First-principles data

Formula & Symmetry & System & Method & Remark & Result \\
\hline
tungstenite (tungsten disulphide) & P6_3/mmc & tungsten monovacancy adjacent to a hydrogen interstitial defect, 2H polytype, at the measured lattice, charge -1, Cs symmetry, local vibrational mode: the highest of 3, mainly a stretch of S-H & RPBE & the ground state's spin is unsure & vibrational frequency in the harmonic approximation 2495 cm-1 \\
amorphous Ga2O3 & - & O atom (bonded to 3 Ga; 3.97 Å from the defect) (the higher in coupling of 2 such) at an O vacancy holding one H (charge -1; as H on metal; the missing O was bonded to 3 Ga; nearest metals Ga at 1.7 Å, Ga at 1.9 Å, Ga at 2.1 Å, Ga at 3.1 Å and Ga at 3.3 Å) & HSE06 on r²SCAN geometries & such values missed their lab check; a learned potential made the glass; metals trap two of the electrons; includes a lasting rearrangement of the glass & ¹⁷O NMR quadrupolar coupling parameter C_Q 6.01 MHz \\
amorphous mixed oxide of indium, gallium and zinc in the atomic proportions 2:1:3 & - & Zn atom (bonded to 4 O at 1.94 to 2.02 Å), defect-free, quenched sample 7 & LAK on r²SCAN geometries & such values missed their lab check; a learned potential made the glass & ⁶⁷Zn NMR quadrupolar coupling parameter C_Q -16.4 MHz \\
amorphous ternary oxide containing indium and zinc in a mole ratio of 5 to 1 & - & metal atom (of those within 4 Å) whose 1s level changes most at an O vacancy (charge +2) & HSE06 on r²SCAN geometries & such values missed their lab check, which had only other elements; a learned potential made the glass; some sites aren't minima in HSE06; some sites include a lasting rearrangement of the glass & absolute value of C_Q(¹¹⁵In), averaged over 28 In-occupied sites 273 MHz; min abs(C_Q) for ¹¹⁵In over 28 sites where that atom is In 96 MHz; highest absolute value of C_Q(¹¹⁵In) across 28 sites occupied by indium 528 MHz; ¹¹⁵In C_Q magnitude std. dev. (1σ, 28 In sites) 97 MHz; ¹¹⁵In NMR quadrupolar coupling magnitude abs(C_Q), averaged over the 6 sites with 4 In–O bonds each 362 MHz; ¹¹⁵In NMR quadrupolar coupling magnitude abs(C_Q), averaged over the 18 sites with 5 In–O bonds each 251 MHz \\